{"compound": "trirutile Ta₂VO₆", "method": "hybrid DFT (HSE06)", "remark": "not the ground state", "largest atomic spin magnetic moment [μ_B]": 2.537}
{"compound": "tetragonal Sr₂AgSbO₆", "space_group": "I4/m", "method": "MACE-MPA-0 (machine-learned potential)", "max. Γ phonon freq. (computed cell) [cm⁻¹]": 618.0}
{"compound": "rhombohedral AgAlS₂", "space_group": "R3̄m", "system": "(112̄0)-oriented surface, 12.3 Å thick", "method": "vdW-DF2", "ionization energy [eV]": 6.22}
{"compound": "IrSn2Pb2", "space_group": "Pnc2", "method": "DFT (r2SCAN)", "D(E) averaged from about 0.4 eV below to about 0.4 eV above EF [states/eV per atom]": 0.393, "mixing enthalpy with respect to P4/nbm IrSn₄ and P4/nbm IrPb₄ [meV atom⁻¹]": 15.24}